Calculated properties

Crystal; Symmetry; Case; Functional; Remark; Result; measured
SbNiO3; #146; neutral Sb on the Ni site (Sb(Ni)) (site 1 of 2), 40-atom cell; r²SCAN; -; "mean outward shift of the defect site's first shell of neighbours 0.161 Å; largest shift of a host atom 0.475 Å"; -
PbAs2O6; #162; As-site Sn (Sn(As)), 1 in 6; r²SCAN; -; "computed widest gap near the Fermi level 2.658 eV; computed gap between filled and empty levels 0.000 eV"; -
RbFeS2; C2/c; (001) surface, 4.8 Å film; HSE06; -; largest spin moment on one atom 2.818 μB; -
CoAg (10-10) surface; #166; 6.2 Å film; BLYP; -; net magnetic moment 0.9 μB/atom; -
B1 rubidium fluoride (001) surface; -; 17.2 Å film; HSE06@PBE; -; computed band gap 6.8 eV; bulk RbF (Fm-3m): band gap 10.4 eV
α-cristobalite germanium dioxide (001) surface; #92; 9.0 Å film; PBEsol+D3(BJ); doubtful: it includes the strain energy of another functional's geometry; surface energy 1.7 J/m2; -
scheelite SrWO4; I41/a; (001) surface, 11.8 Å film; optB86b-vdW; doubtful: it includes the strain energy of another functional's geometry; surface energy 0.6 J/m2; -
HfNiSi2; #31; Ni-site Al (Al(Ni)), 25% Al; PBE+rVV10L; -; density of states within about 0.4 eV of the Fermi level 0.431 states/eV per atom; -
Au3Ag2Cu7; #115; -; LDA; doubtful: it includes the strain energy of another functional's geometry; formation energy 0.0 eV/atom; -
Si3C2Ge; I-4m2; (100) surface, 9.7 Å film; r²SCAN; doubtful; work function 4.5 eV; -
PdPtTe2; #160; -; PET-MAD-S 1.6 (machine-learned potential); -; elastic constant C44 23.91 GPa; -
Ta3Ge4Si2 (001) surface; #21; 20.0 Å film; LDA; -; work function 4.6 eV; -
ordered CdS0.75Te0.25; #38; S-site I (I(S)) (site 2 of 2), 16.7% I; PBE; -; "lattice constant a 4.427 Å; lattice constant b 8.772 Å; lattice constant c 12.57 Å; mean distance from the doped site to its 4 nearest neighbours 3.061 Å; change in volume per atom 7.216 %"; -
Sn2GeSiO8; P2/m; -; PBE+D3(BJ); -; "computed widest gap near the Fermi level 1.526 eV; computed gap between filled and empty levels 1.526 eV"; -
HfMo2S6; -; two-dimensional crystal; PBEsol; -; work function 5.5 eV; -
Au3NbSe2S2; #35; -; r²SCAN; -; "hole mass (harmonic mean over directions) 0.469 m_e; shear modulus (Hill average) 18.53 GPa; Young's modulus (Hill average) 47.48 GPa; highest zone-centre vibration of the computed cell 369.9 cm⁻¹"; -
HfSi4C5; #82; neutral vacancy on the C sublattice (V(C)) (next to 4 Si), 40-atom cell, from the pure elements; PBEsol; -; formation energy 3.5 eV; -
BiIr2NbS8; Pmn21; sheet, 1 layer; LDA; doubtful; electron affinity 5.8 eV; -
FeCo4; I4/mmm; (110) surface, 3.5 Å film; EAM (force field); -; surface energy 2.0 J/m2; -
CuPt-ordered Ga2PAs; R3m; (11-20) surface, 6.0 Å film; PBE; -; "mean distance to the nearest neighbour 2.396 Å; distance between the film's outermost nuclei 4.558 Å; shortest distance between two atoms 2.349 Å"; -
orthorhombic nickel germanide (100) surface; -; 10.8 Å film; LDA; -; work function 4.9 eV; -
AgSe; F-43m; (110) surface, 6.2 Å film; PBE; doubtful: it includes the strain energy of another functional's geometry; surface energy 0.3 J/m2; -
Sn2GeSi; P3m1; -; PBE; -; density of states within about 0.4 eV of the Fermi level 0.259 states/eV per atom; -
ordered Cd0.2Zn0.8Te0.3S0.3Se0.4; #6; -; PET-OMat-S (machine-learned potential); -; "shear modulus (Hill average) 22.90 GPa; Young's modulus (Hill average) 59.68 GPa; highest zone-centre vibration of the computed cell 285.8 cm⁻¹; energy of mixing from CdZn4S3Se2 and CdZn4Te3Se2 in the Cm structure 8.525 meV/atom; Poisson's ratio (Hill average) 0.303; longitudinal speed of sound in a polycrystal 4.008 km/s"; -
Mg2Zn3O5; Cm; Au substituting for Mg (site 2 of 2), 25% Au; PBEsol; doubtful; "net spin moment of the cell 0.278 μB; largest spin moment on one atom 0.089 μB"; -
cesium hexafluorobismuthate (CsBiF6); #148; (11-20) slab, 4.1 Å film; PBE+D3(BJ); -; electron affinity 6.4 eV; -
HfMoN2 (11-20) surface; #187; 8.9 Å film; PBEsol; -; surface energy 1.7 J/m2; -
YGa2; P6/mmm; neutral Ga vacancy, 24-atom cell; LDA; -; density of states within about 0.4 eV of the Fermi level 0.558 states/eV per atom; -
Ru5Rh; #25; Rh-site Ag (Ag(Rh)), 12.5% Ag; PBE; -; "lattice constant a 2.725 Å; lattice constant b 12.93 Å; lattice constant c 4.723 Å; mean distance from the doped site to its 12 nearest neighbours 2.743 Å; change in volume per atom 0.485 %"; -
AgNO2; Imm2; neutral O vacancy, 32-atom cell; r²SCAN+D3(BJ); -; "net spin moment of the cell 2 μB; largest spin moment on one atom 0.763 μB"; -
Ba3ZnP2S; P4/mmm; (110) surface, 6.6 Å film; PBE; -; "mean distance to the nearest neighbour 2.704 Å; distance between the film's outermost nuclei 3.352 Å; shortest distance between two atoms 2.229 Å"; -
LiAgCo2O4; #12; -; PBEsol; without LO-TO splitting; highest zone-center phonon frequency 557 cm-1; -